{"compound": "orthorhombic strontium yttrium aluminum oxide SrYAl₃O₇", "space_group": "Cmm2", "method": "r²SCAN", "NLO coefficient d_powder [pm/V]": 0.26, "max. d_SHG (all polarizations parallel) [pm/V]": 0.35, "Miller's ratio [pm/V]": 0.030}
{"compound": "MgPtO3", "space_group": "R3c", "method": "r²SCAN", "NLO coefficient d_powder [pm/V]": 19.4, "max. d_SHG (all polarizations parallel) [pm/V]": 29.4, "Miller's ratio [pm/V]": 0.053}
{"compound": "orthorhombic Li₃SbS₃", "space_group": "Pna2₁", "method": "r²SCAN", "NLO coefficient d_powder [pm/V]": 2.32, "max. d_SHG (all polarizations parallel) [pm/V]": 3.89, "Miller's ratio [pm/V]": 0.035}
{"compound": "tetragonal silver titanium sulfide Ag₄TiS₄", "space_group": "I-42m", "method": "r²SCAN", "NLO coefficient d_powder [pm/V]": 42.6, "max. d_SHG (all polarizations parallel) [pm/V]": 58.2, "Miller's ratio [pm/V]": 0.190}
{"compound": "YF3", "space_group": "P63cm", "method": "r²SCAN", "NLO coefficient d_powder [pm/V]": 0.01, "max. d_SHG (all polarizations parallel) [pm/V]": 0.02, "Miller's ratio [pm/V]": 0.002}
{"compound": "beta-Ga2Se3", "space_group": "Cc", "method": "r²SCAN", "NLO coefficient d_powder [pm/V]": 44.7, "max. d_SHG (all polarizations parallel) [pm/V]": 78.2, "Miller's ratio [pm/V]": 0.213}
{"compound": "monoclinic Ga₂S₃", "method": "r²SCAN", "NLO coefficient d_powder [pm/V]": 8.90, "max. d_SHG (all polarizations parallel) [pm/V]": 18.8, "Miller's ratio [pm/V]": 0.100}
{"compound": "orthorhombic GeO", "space_group": "Pmn2₁", "method": "r²SCAN", "NLO coefficient d_powder [pm/V]": 18.4, "max. d_SHG (all polarizations parallel) [pm/V]": 30.9, "Miller's ratio [pm/V]": 0.131}